First-principles data

compound	space group	functional	remark	result
Ge₂SiSe₆	#15	r²SCAN+rVV10	-	single-crystal elastic constant C44 14.9 GPa; single-crystal elastic constant C55 21.1 GPa; single-crystal elastic constant C66 31.5 GPa; single-crystal elastic constant C15 9.9 GPa; single-crystal elastic constant C25 5.7 GPa; single-crystal elastic constant C35 -3.4 GPa
C₁₃H₁₉NO₃	#2	r²SCAN+rVV10 shifted to the HSE06 gap	-	direct-transition absorption onset at α = 1 × 10⁴ cm⁻¹ 4.20 eV; calculated E_onset − E_g 0.06 eV; direct-transition absorption onset at α = 10 × 10⁴ cm⁻¹ 4.22 eV; optical absorption coefficient for vertical transitions at a wavelength of 589 nm 0.00 per μm; limiting efficiency of a 0.5-micrometre-thick solar cell based on the direct absorption spectrum 0.0 %
UAuGa	#194	r2SCAN meta-GGA	-	U 6d PDOS at E_F (states/eV/U atom) 0.20; U 5f PDOS at E_F (states/eV/U atom) 0.89; Au 5d PDOS at E_F (states/eV/Au atom) 0.075; Ga 4s PDOS at E_F (states/eV/Ga atom) 0.021; Ga 4p PDOS at E_F (states/eV/Ga atom) 0.16
Sc₂Pd₆B	#166	r2SCAN meta-GGA	metallic, and in good metals electrons carry most of the heat	Pugh's ductility index (B/G) 4.42; v_l 4.87 km/s; sound velocity v_T (shear mode) 2.03 km/s; average elastic wave velocity v_m 2.30 km/s; characteristic Debye temperature Θ 278 K; glass limit of κ_lat 0.82 W/mK
Bi₂S₆O₂₁	#2	r²SCAN shifted to the HSE06 gap+SOC	-	direct-transition absorption onset at α = 1 × 10⁴ cm⁻¹ 4.82 eV; calculated E_onset − E_g 0.03 eV; direct-transition absorption onset at α = 10 × 10⁴ cm⁻¹ 5.03 eV; optical absorption coefficient for vertical transitions at a wavelength of 589 nm 0.00 per μm; limiting efficiency of a 0.5-micrometre-thick solar cell based on the direct absorption spectrum 0.0 %
Pt5Ge2	C2/c	r2SCAN meta-GGA	-	ħω_p 3.38 eV; root-mean-square Fermi velocity 4.23 ×10⁵ m/s; figure of merit ρ_0λ 19.6 ×10⁻¹⁶ Ω m²; ħω_p,min 3.09 eV; largest principal plasma frequency 3.79 eV; ρλ product along the best axis 16.2 ×10⁻¹⁶ Ω m²
LaCoTcO₆	#149	r²SCAN+U	-	calculated band gap 0.5 eV
La4PdZn	F-43m	r2SCAN meta-GGA	-	interstitial electron count per f.u. 0.02
BiU₂N₂	#139	r2SCAN meta-GGA	-	occupation n_5f per U atom 2.8; occupied U 5f band center relative to the Fermi level -1.29 eV; occupation n_2p per N atom 3.6; occupied N 2p band center relative to the Fermi level -4.04 eV
Ba₅Ga₂Al₃Ge	#187	r2SCAN meta-GGA	-	reflectance at a wavelength of 450 nm 47 %; reflectance at a wavelength of 550 nm 52 %; reflectance at a wavelength of 633 nm 51 %; reflectance at a wavelength of 650 nm 52 %
LaIn₃S₆	#11	r²SCAN shifted to the HSE06 gap	-	n(0) 2.71; clamped-ion dielectric permittivity ε(∞) 7.33; RI at 589 nm 3.00; birefringence in the long-wavelength limit 0.064; birefringence Δn at 589 nm 0.182; direct-transition absorption onset at α = 1 × 10⁴ cm⁻¹ 2.10 eV
ordered Mg₀.₅Hg₀.₅Se	#115	HSE06 hybrid DFT	-	calculated band gap 1.5 eV
CsZnTiOF5	Imma	r2SCAN meta-GGA	-	energy offset between the first and second valence bands 0.00 eV
Rb2AgRhF6	Fm-3m	r²SCAN+SOC	-	spin-orbit split-off energy 0.24 eV; hole-band spin splitting 0.00 meV; k-linear spin-splitting coefficient of the valence band 0.00 eV Å; spin splitting Δ_CB 0.00 meV; spin-splitting coefficient α_CB 0.00 eV Å
Ni₆ZnAl₈	#148	r2SCAN meta-GGA	-	Ni–Al nearest-neighbor distance 2.41 Å; Ni–Zn nearest-neighbor distance 2.43 Å
Sc9Hf2Zr	P4/mmm	r2SCAN meta-GGA	-	m(Zr) 0.04 μ_B
VRu₂Ir	#1	r2SCAN meta-GGA	-	interband part of Im ε(ω) at a photon energy of 3 eV 34; interband part of Im ε(ω) at a photon energy of 5 eV 9.9
Na2SiTeO6	R3	r²SCAN shifted to the HSE06 gap	-	n(0) 1.73; clamped-ion dielectric permittivity ε(∞) 2.98; RI at 589 nm 1.75; birefringence in the long-wavelength limit 0.078; birefringence Δn at 589 nm 0.085; ν_d 50
RbBeInCl₄	#11	r²SCAN+rVV10 shifted to the HSE06 gap	-	n(0) 1.81; clamped-ion dielectric permittivity ε(∞) 3.29; RI at 589 nm 1.86; birefringence in the long-wavelength limit 0.019; birefringence Δn at 589 nm 0.024; ν_d 25
NH₄Te₂·NH₃	#1	r²SCAN+rVV10	-	CIELAB lightness L* 53; colour parameter a* -7; CIELAB yellow-blue coordinate b* -9; chroma C* 11
Ba₅Yb₈Zn₄O₂₁	#87	r²SCAN shifted to the HSE06 gap	-	direct-transition absorption onset at α = 1 × 10⁴ cm⁻¹ 4.26 eV; calculated E_onset − E_g 0.03 eV; direct-transition absorption onset at α = 10 × 10⁴ cm⁻¹ 4.40 eV; optical absorption coefficient for vertical transitions at a wavelength of 589 nm 0.00 per μm; limiting efficiency of a 0.5-micrometre-thick solar cell based on the direct absorption spectrum 0.0 %
Co₂NiPtN	#123	r2SCAN meta-GGA	-	interband part of Im ε(ω) at a photon energy of 3 eV 10; interband part of Im ε(ω) at a photon energy of 5 eV 9.3
Ca₃SiN₃F	#15	r2SCAN meta-GGA	-	energy offset between the first and second valence bands 0.00 eV
Zr₅NiSn₃	#193	r2SCAN meta-GGA	-	Zr–Ni nearest-neighbor distance 2.62 Å; Zr–Zr nearest-neighbor distance 2.93 Å; Zr–Sn nearest-neighbor distance 2.97 Å
Tl₃LaCl₆	#14	HSE06 hybrid DFT	-	calculated smallest direct gap 4.87 eV; bandgap calculated with spin–orbit coupling (SOC) 4.52 eV; calculated smallest same-k valence-to-conduction gap with SOC 4.58 eV
MgCo₄Zn₈	#139	r2SCAN meta-GGA	-	EFG V_zz (Mg) 0.99 ×10²¹ V/m²; magnesium electric field gradient (EFG) asymmetry parameter 0.00; absolute value of eQV_zz/h at the magnesium nucleus 4.75 MHz; highest pure quadrupole resonance frequency of magnesium 1.43 MHz; EFG V_zz (Co) 2.68 ×10²¹ V/m²; cobalt electric field gradient (EFG) asymmetry parameter 0.01
Sc4Co3Al16	P4/mmm	r2SCAN meta-GGA	-	EFG V_zz (Sc) 1.09 ×10²¹ V/m²; scandium electric field gradient (EFG) asymmetry parameter 0.71; absolute value of eQV_zz/h at the scandium nucleus 5.80 MHz; highest pure quadrupole resonance frequency of scandium 1.18 MHz
NaCoAsCl₆	#149	r²SCAN+U shifted to the HSE06 gap	-	direct-transition absorption onset at α = 1 × 10⁴ cm⁻¹ 3.70 eV; calculated E_onset − E_g 0.00 eV; direct-transition absorption onset at α = 10 × 10⁴ cm⁻¹ 3.77 eV; optical absorption coefficient for vertical transitions at a wavelength of 589 nm 0.00 per μm; limiting efficiency of a 0.5-micrometre-thick solar cell based on the direct absorption spectrum 0.5 %
Ca2Zn7Ga	P-4m2	r2SCAN meta-GGA	-	occupation n_3d per Zn atom 10; occupied Zn 3d band center relative to the Fermi level -7.48 eV; occupation n_4s per Ga atom 1.6; occupied Ga 4s band center relative to the Fermi level -6.34 eV; occupation n_4p per Ga atom 3.5; occupied Ga 4p band center relative to the Fermi level -2.74 eV
MgZrMn₄	#216	r2SCAN meta-GGA	-	mean local plus induced spin moment per Mn atom 2.98 μ_B
Y₂SbO₂	#139	r2SCAN meta-GGA	-	mean atomic volume 20 A^3/atom
RaCoF6	P-1	r²SCAN+U	-	electron DOS mass m_de 16 m0; effective density of states for electrons at T = 300 K 1.6e+21 cm⁻³; energy difference from the first conduction band to the next with the same spin 0.38 eV; effective hole mass 11 m0; hole DOS effective mass 16 m0; VB effective density of states at 300 K 1.6e+21 cm⁻³